| crystal | space group | system | theory | result |
|---|---|---|---|---|
| Cu3Au-type VIr3 | - | external pressure of 2 GPa | PBEsol+DMFT | largest lasting moment of a d shell in the paramagnet 0.118 μB; largest instantaneous moment of a d shell 1.814 μB; mass enhancement of the quasiparticles 1.090 |
| TaPt2Se3Te3 | Cm | external pressure of 2 GPa | HSE06+D3(BJ) | calculated band gap 0.00 eV |
| Ni4GeSi3 | P4mm | - | WC | density of states within about 0.2 eV of the Fermi level 0.299 states/eV per atom |
| Ni3Te4 | C2/m | - | LDA | volume 19.5 Å³ per atom |
| TiNi6Si | P4/mmm | - | r2SCAN | density of states within about 0.2 eV of the Fermi level 0.404 states/eV per atom |
| half-Heusler TiNiGe | - | uniaxial strain ∥ [111]: +2.4%, transverse dimensions constant | HSEsol | calculated band gap 0.79 eV |
| Ni2CuAl | Pmmn | - | r2SCAN | volume 11.3 Å³ per atom |
| FeCu2Al4 | R-3m | R-3m order with 100% unlike pairs | PBEsol | volume 13.5 Å³ per atom |